Computed values

When Mg1 Mo1 N4 Zn2 (I-42m) is calculated with hybrid DFT (HSE06), the ion-clamped dielectric constant is 5.94, the refraction index is 2.44, the n_max − n_min is 0.160, the reflectance R (hν < Eg) is 0.175 and the electronic dipole polarizability is 14.6 Å³ per formula unit.

We ran DFT (r2SCAN) on pyrite PtN2 and found that its ion-clamped dielectric constant is 17.8, its ionic dielectric constant is 1.45, its refraction index is 4.21, its n_max − n_min is 0.000, its reflectance R (hν < Eg) is 0.380 and its electronic dipole polarizability is 5.67 Å³ per formula unit.

When davemaoite (CaSiO3) (Pm-3m) is calculated with DFT (r2SCAN), the ion-clamped dielectric constant is 3.55, the ionic dielectric constant is 16.4, the refraction index is 1.88, the n_max − n_min is 0.000, the reflectance R (hν < Eg) is 0.094 and the electronic dipole polarizability is 4.99 Å³ per formula unit. In experiments on CaSiO3 (phase not stated), the refractive index is 1.61. In experiments on CaSiO3 (wollastonite, triclinic, P-1), the size of the birefringence is 0.014 (at 589 nm, natural mineral).

When Mg2Zn3SeS4 (I-4m2) is calculated with hybrid DFT (HSE06), the ion-clamped dielectric constant is 4.65, the refraction index is 2.16, the n_max − n_min is 0.024, the reflectance R (hν < Eg) is 0.134 and the electronic dipole polarizability is 28.0 Å³ per formula unit.